Simulation summary

Pd3Nb6S16Br2 (P1, #1), middle pair by HISS (remark: doubtful: it includes the strain energy of another functional's geometry) → energy of the pair relative to the two isolated defects -0.097 eV
Au2Ag2GaSn7 (P1), middle pair by HSE (remark: doubtful: it includes the strain energy of another functional's geometry) → energy of the pair relative to the two isolated defects -0.034 eV
Nb5AsTe2 (Cm, #8), close pair by r2SCAN-L (remark: doubtful: it includes the strain energy of another functional's geometry) → energy of the pair relative to the two isolated defects -0.283 eV
Cd2Sn4Zn2O7N (Cm), middle pair by MACE-MPA-0+D3(BJ) (machine-learned potential) → energy of the pair relative to the two isolated defects -0.116 eV
Cu10In5B5As2S18 (P1, #1), middle pair by OFR2 (remark: doubtful: it includes the strain energy of another functional's geometry) → energy of the pair relative to the two isolated defects -0.276 eV
Ti4Ag2Al9Fe (Cmmm, #65), middle pair by HSE (remark: doubtful: it includes the strain energy of another functional's geometry) → energy of the pair relative to the two isolated defects 0.174 eV
Mg10NiRh7Bi2 (I4/mmm, #139), close pair by r2SCAN+SOC (remark: doubtful: it includes the strain energy of another functional's geometry) → energy of the pair relative to the two isolated defects 0.029 eV
LaPd4Zn7Ga (Cm), far pair by HSE (remark: doubtful: it includes the strain energy of another functional's geometry) → energy of the pair relative to the two isolated defects -0.013 eV
ZrSn3S5BrTe2 (Cm, #8), close pair by HSE (remark: doubtful: it includes the strain energy of another functional's geometry) → energy of the pair relative to the two isolated defects -0.110 eV
W3As5Br (C2/m, #12), close pair by vdW-DF3-opt1 (remark: doubtful: it includes the strain energy of another functional's geometry) → energy of the pair relative to the two isolated defects -1.379 eV
HfNi7Mn8 (Fd-3m, #227), far pair by GGA-PBEsol (remark: doubtful) → energy of the pair relative to the two isolated defects -0.100 eV
Sr4CaB3PN5 (P4/mmm, #123), close pair by SevenNet-0 (machine-learned potential) (remark: doubtful: the cells may differ in a second way, such as a distortion that only some of them made, so their differences needn't come from the stated change) → energy of the pair relative to the two isolated defects 1.753 eV
Ta6S11Br (P31m, #157), close pair by rVV10 (remark: doubtful: the cells may differ in a second way, such as a distortion that only some of them made, so their differences needn't come from the stated change) → energy of the pair relative to the two isolated defects 0.176 eV
Ag7HgAl4 (P1), close pair by GGA-PBEsol (remark: doubtful: the reference from which the result counts may be unsound) → energy of the pair relative to the two isolated defects 0.127 eV
La6Au3Cd2Cu10Sn9 (C2, #5), close pair by HSE (remark: doubtful: it includes the strain energy of another functional's geometry) → energy of the pair relative to the two isolated defects -0.123 eV
Ti6Zn5CoN2 (Cm, #8), close pair by vdW-DF3-opt2 (remark: doubtful: it includes the strain energy of another functional's geometry) → energy of the pair relative to the two isolated defects -0.253 eV